DFT results

Task: estimate the HSEsol result for GaZn9Mg2Se12 [Pm, monoclinic].
Answer: magnetic moment per atom 0.00 μB/atom

Q: What does r2SCAN give for Hf6Sc9BaRb2N18 [P-31m, trigonal]?
A: The density is 7.36 g cm⁻³, the cohesive energy is 6.44 eV atom⁻¹ and the density of states at the Fermi energy is 0.084 per eV per atom.

Q: What does r2SCAN give for Cu3PdSb2 [P4mm, tetragonal]?
A: The density is 9.02 g cm⁻³, the decomposition energy ΔE_d (compound minus competing phases) is 86 meV atom⁻¹, the cohesive energy is 3.56 eV atom⁻¹ and the density of states at the Fermi energy is 0.32 per eV per atom.

Q: What does r2SCAN give for the (001) face of ReW5Si12 [Cmme, orthorhombic]?
A: The E_ad (intact H2, r2SCAN) is -0.58 eV.

Task: estimate the r²SCAN+rVV10 result for Al5GaSb6 [P31m, trigonal].
Answer: calculated band-gap energy 0.96 eV

Q: What does HSE06 give for HfMgN2 [I41/amd, tetragonal]?
A: The calculated band-gap energy is 1.78 eV.

Q: What does r²SCAN+U give for Fe8NiBa7As16O44 [Pm, monoclinic]?
A: The density is 4.58 g cm⁻³.

Q: What does r2SCAN give for NaBaZrSbO6 [R-3]?
A: The density is 5.82 g cm⁻³, the decomposition energy ΔE_d (compound minus competing phases) is 5 meV atom⁻¹ and the cohesive energy is 5.53 eV atom⁻¹.